Within transition-state theory on r²SCAN+rVV10, PCl3 adsorbed on dried amorphous SiO2 surface exposing strained Si sites (free OH density 1.4 nm⁻²) (1.45 nm² supercell, gas pressure 10 Pa) (remark: not checked against measurements; one patch of a glass that a learned potential made; the slab has a lower form) is found to have a log10 of the fractional coverage of physisorbed or chemisorbed intact molecules in equilibrium with the gas at 250 °C, not counting reactions of -7.1.